Simulation summary

Formula; System; Method; Ground-state Bader charge of Ir [e]; net Bader charge of the core-ionized iridium atom, core-hole charge included [e]
clean Ir(111) surface; "surface Ir atom (bonded to 9 Ir, and to S of the adsorbate; 0.1 Å above the adsorbate-free surface's top heavy atom) beside intact adsorbed BuSH, adsorption density 0.98 nm⁻²"; r2SCAN on r2SCAN+rVV10 geometries; -0.01; -0.16